DFT results

1L-GaTe (GaSe type) on polar 1L α-In2Se3 (1×1 on 1×1 cells, the polar layer strained to fit, as the polar layer's dipole switches from away from GaSe-type GaTe to toward it) was studied in rev-vdW-DF2 with spin-orbit coupling (remark: not checked against measurements), where its change in the mean electrostatic potential at GaSe-type GaTe's atoms relative to the polar layer's equals 0.844 V.